| compound | symmetry | method | result |
|---|---|---|---|
| rhombohedral Tl$_{6}$WO$_{12}$ | No. 148 | r2SCAN+rVV10 | theoretical density 10.36 g/cc; formation energy with respect to competing phases -14 meV atom⁻¹; cohesive energy 4.12 eV/atom |
| tetragonal CuIn$_{2}$AsTe$_{2}$ | No. 119 | r2SCAN | theoretical density 5.80 g/cc; formation energy with respect to competing phases 2 meV atom⁻¹; cohesive energy 3.06 eV/atom |
| cubic In$_{3}$S$_{4}$ | No. 215 | r2SCAN+rVV10 | theoretical density 4.14 g/cc; formation energy with respect to competing phases 157 meV atom⁻¹; cohesive energy 3.49 eV/atom; Fermi-level density of states 0.33 per eV per atom |
| tetragonal Cu$_{2}$BeSnSe$_{4}$ | No. 82 | r2SCAN+rVV10 | theoretical density 5.57 g/cc; formation energy with respect to competing phases 19 meV atom⁻¹; cohesive energy 3.78 eV/atom |
| rhombohedral Y$_{6}$TeO$_{12}$ | No. 148 | r2SCAN | theoretical density 5.49 g/cc; formation energy with respect to competing phases -42 meV atom⁻¹; cohesive energy 6.62 eV/atom |
| SrCa(O2)2 | C2 | r2SCAN | theoretical density 3.83 g/cc; formation energy with respect to competing phases 18 meV atom⁻¹; cohesive energy 4.64 eV/atom |
| monoclinic In$_{2}$GeTe$_{6}$ | No. 15 | r2SCAN+rVV10 | theoretical density 5.23 g/cc; formation energy with respect to competing phases 119 meV atom⁻¹; cohesive energy 2.86 eV/atom |
| CaFe6Ga6 | Immm | r2SCAN | theoretical density 7.03 g/cc; formation energy with respect to competing phases 43 meV atom⁻¹; cohesive energy 3.82 eV/atom; Fermi-level density of states 0.54 per eV per atom |
| YCuTe2 | P2/m | r2SCAN | theoretical density 6.04 g/cc; formation energy with respect to competing phases 25 meV atom⁻¹; cohesive energy 4.20 eV/atom |
| trigonal Ge$_{3}$TeSe$_{2}$ | No. 156 | r2SCAN+rVV10 | theoretical density 5.75 g/cc; formation energy with respect to competing phases 55 meV atom⁻¹; cohesive energy 3.48 eV/atom |
| tetragonal TlGaTe$_{2}$ | No. 140 | r2SCAN | theoretical density 6.92 g/cc; formation energy with respect to competing phases -68 meV atom⁻¹; cohesive energy 2.82 eV/atom |
| rhombohedral Ti$_{8}$C$_{5}$ | No. 166 | r2SCAN | theoretical density 4.58 g/cc; formation energy with respect to competing phases 21 meV atom⁻¹; cohesive energy 6.65 eV/atom; Fermi-level density of states 0.34 per eV per atom |
| Cu3SbTe4 | C2/m | r2SCAN+rVV10 | theoretical density 7.29 g/cc; formation energy with respect to competing phases 98 meV atom⁻¹; cohesive energy 3.14 eV/atom; Fermi-level density of states 0.40 per eV per atom |
| tetragonal Cd$_{4}$Te$_{3}$Se | No. 121 | r2SCAN+rVV10 | theoretical density 5.74 g/cc; formation energy with respect to competing phases 7 meV atom⁻¹; cohesive energy 2.50 eV/atom |
| tetragonal BeZnSi$_{2}$As$_{4}$ | No. 82 | r2SCAN | theoretical density 4.42 g/cc; formation energy with respect to competing phases 9 meV atom⁻¹; cohesive energy 3.53 eV/atom |
| monoclinic Cu$_{2}$CdSnTeSe$_{3}$ | No. 8 | r2SCAN | theoretical density 5.79 g/cc; formation energy with respect to competing phases 19 meV atom⁻¹; cohesive energy 3.14 eV/atom; Fermi-level density of states 0.00 per eV per atom |